Calculated properties

[LAK] Rb₂PdP₂ (space group #63), neutral P interstitial (Pᵢ), supercell size: 30 atoms: net magnetic moment of the simulation cell (spin only) = 1 μB, maximum local spin moment = 0.197 μB
[DFT (PBEsol)] YTi₂Co₂ (space group #139): lowest optical phonon frequency at Γ (imaginary shown as negative) = 129.1 cm⁻¹
[DFT (r2SCAN)] ordered Ba₀.₅Sr₀.₅Zn (space group #123), neutral Ba vacancy (VBa), supercell size: 32 atoms: density of states N(E) averaged over approximately E_F ± 0.4 eV = 0.817 states/eV per atom
[DFT (PBEsol)] Ta₆V₇ (space group #166): c33 = 299.1 GPa, c44 = 57.47 GPa, Poisson's ratio (Hill) = 0.375, polycrystalline longitudinal sound velocity = 4.874 km s⁻¹, S-wave velocity of the polycrystalline material = 2.178 km s⁻¹, Debye temperature from elastic constants = 294.9 K
[hybrid DFT (HSE06)] Cu2GaBS4 (space group C2): lattice parameter a = 7.338 Å, unit cell dimension b = 9.816 Å, c lattice constant = 5.189 Å, density = 4.221 g/cc, mean distance to the closest neighbouring atom = 2.078 Å, avg. distance from B to its 4 NNs = 1.938 Å
[DFT (PBEsol)] CdTe (1 0 0) surface (space group #62), d_slab = 14.1 Å: EA = 4.8 eV; vs measured: CdTe (cubic, F-43m): electron affinity 4.28 eV
[DFT (PBEsol)] KMgSbCl6 (space group P312), (11-20) surface, 13.4 Å film: EA = 3.6 eV
[hybrid DFT (HSE06)] A15 V₃Pd (space group #223): density of states N(E) averaged over approximately E_F ± 0.4 eV = 0.900 states/eV per atom
[DFT (LDA)] Ge₂Te₃ (space group #166), 2D sheet, 2-layer: density of states N(E) averaged over approximately E_F ± 0.2 eV = 0.592 states/eV per atom
[DFT (r2SCAN)] Hf₄C₂AsS (112̄0) surface (space group #187), d_slab = 8.4 Å: surface formation energy = 2.3 J/m²
[DFT (r2SCAN)] Sc₂ZrNiAu₂Al₃, (010) thin film, t_film ≈ 12 Å, surface ∥ parent {10-10}_hex, Hg replacing the outermost Au: density of states N(E) averaged over approximately E_F ± 0.2 eV = 0.560 states/eV per atom
[DFT (r2SCAN)] pyrite-type RuO₂, Cr-for-Ru substitution (CrRu), substituted fraction x = 1/8 (remark: doubtful): density of states N(E) averaged over approximately E_F ± 0.4 eV = 0.449 states/eV per atom, net magnetic moment of the simulation cell (spin only) = 2.987 μB
[hybrid DFT (HSE06)] NaY3SiS7 (space group P63), neutral Na interstitial, 24-atom cell: maximum host-atom displacement Δr_max = 0.710 Å
[DFT (PBEsol)] Cu2STe (space group I-42d), (110) surface, 7.7 Å film: surface formation energy = 0.5 J/m²
[DFT (PBEsol)] Y₂TiPt₃Al₄ (space group #115), neutral Y-on-Pt antisite defect (YPt) (5-fold site), 30-atom simulation cell, with respect to the elemental phases: E_form = 4.3 eV
[r2SCAN+rVV10] Ti₂CuH₂ (1 0 0) surface (space group #139), d_slab = 6.2 Å: surface formation energy = 2.1 J/m²
[PBEsol+SOC] RhCo (space group #123): net spin moment = 1.1 μB/atom
[DFT (r2SCAN)] Ba₆Cu₃AlGa₂₀ (space group #21): lattice parameter a = 6.343 Å, unit cell dimension b = 19.06 Å, c lattice constant = 10.82 Å
[r2SCAN+D3(BJ)] Hf2TiS6, neutral Ti vacancy in a sheet, 36-atom cell, from the pure elements (remark: doubtful: it includes the strain energy of another functional's geometry): E_form = 8.9 eV
[DFT (r2SCAN)] LaPdPb (space group #157), Mg-for-Pb substitution (MgPb), substituted fraction x = 1/9: energy of substitution = 0.5 eV
[HISS] In₆GaSb₇ (space group #12): density of states N(E) averaged over approximately E_F ± 0.4 eV = 0.496 states/eV per atom
[DFT (LDA)] Rb₂K₂HClBr₂ (space group #10) (remark: doubtful: it includes the strain energy of another functional's geometry): mixing enthalpy with respect to P2/m K₄HClBr₂ and P2/m Rb₄HClBr₂ = 11.48 meV per atom
[DFT (PBEsol)] ordered Ga₀.₂Al₀.₈N (1 1 0) surface (space group #87), d_slab = 4.6 Å: surface formation energy = 2.6 J/m²
[mTASK] Mn₃Al₂B₂ (1 0 0) surface (space group #65), d_slab = 5.7 Å (remark: doubtful: the cells may differ in a second way, such as a distortion that only some of them made, so their differences needn't come from the stated change): maximum local spin moment = 4.120 μB